Calculated properties

1. ruthenium aluminide (RuAl) (space group #221), vacancy-assisted Ca migration, substitutional on the Ru site, paired with V_Ru: DFT-r2SCAN (remark: this method missed its lab check; an upper bound) activation energy of diffusion at a fixed vacancy concentration 1.85 eV
2. titanium silicocarbide (Ti₃SiC₂) (space group #194), vacancy-assisted Ca migration, substitutional on the Si site, paired with V_Si: optB86b-vdW on r2SCAN geometries (remark: the same calculation in r2SCAN missed its lab check) activation energy of diffusion at a fixed vacancy concentration 1.02 eV
3. zirconium mononitride (ZrN) (space group #225), vacancy-assisted Y migration, substitutional on the Zr site, paired with V_Zr: RPBE on r2SCAN geometries (remark: the same calculation in r2SCAN missed its lab check) activation energy of diffusion at a fixed vacancy concentration 4.06 eV
4. purple gold (AuAl₂) (space group #225), vacancy-assisted Ru migration, substitutional on the Al site, paired with V_Al: RPBE on r2SCAN geometries (remark: the same calculation in r2SCAN missed its lab check; an upper bound) activation energy of diffusion at a fixed vacancy concentration 0.67 eV
5. niobium monocarbide (NbC) (space group #225), vacancy-assisted K migration, substitutional on the Nb site, paired with V_Nb: RPBE on r2SCAN geometries (remark: the same calculation in r2SCAN missed its lab check; the ideal crystal is unstable in this method; may not be converged with the cell's size; an upper bound) activation energy of diffusion at a fixed vacancy concentration 3.37 eV
6. NbAl3 (space group I4/mmm), Ti migration by the vacancy mechanism, on Al's site, paired with a vacancy of Al: PBEsol on r2SCAN geometries (remark: the same calculation in r2SCAN missed its lab check; an upper bound) activation energy of diffusion at a fixed vacancy concentration 1.06 eV
7. titanium disilicide (TiSi₂) (space group #63), vacancy-assisted Bi migration, on the Si site, paired with a V_Si, axes a < c < b: RPBE on r2SCAN geometries (remark: the same calculation in r2SCAN missed its lab check) activation energy of diffusion at a fixed vacancy concentration 0.26 eV
8. ruthenium monosilicide (RuSi) (space group #221), vacancy-assisted Ca migration, substitutional on the Si site, paired with V_Si: RPBE on r2SCAN geometries (remark: the same calculation in r2SCAN missed its lab check; may not be converged with the cell's size) activation energy of diffusion at a fixed vacancy concentration 2.32 eV
9. RuTi (space group #221), vacancy-assisted Re migration, substitutional on the Ru site, paired with V_Ru: RPBE on r2SCAN geometries (remark: the same calculation in r2SCAN missed its lab check) activation energy of diffusion at a fixed vacancy concentration 4.29 eV
10. nickel monoaluminide (NiAl) (space group #221), vacancy-assisted Si migration, starting from an Si_Ni–V_Ni pair, whose minimum-energy arrangement puts Si on the Al sublattice: RPBE on r2SCAN geometries (remark: the same calculation in r2SCAN missed its lab check; an upper bound) activation energy of diffusion at a fixed vacancy concentration 1.70 eV
11. nickel disilicide (NiSi₂) (space group #225), vacancy-assisted La migration, substitutional on the Si site, paired with V_Si: DFT-r2SCAN (remark: this method missed its lab check; an upper bound) activation energy of diffusion at a fixed vacancy concentration -1.01 eV
12. VN (space group P-6m2), Sc migration by the vacancy mechanism, on V's site, paired with a vacancy of V: DFT-r2SCAN (remark: this method missed its lab check; a structure wasn't relaxed in its final electronic state) activation energy of diffusion at a fixed vacancy concentration 1.76 eV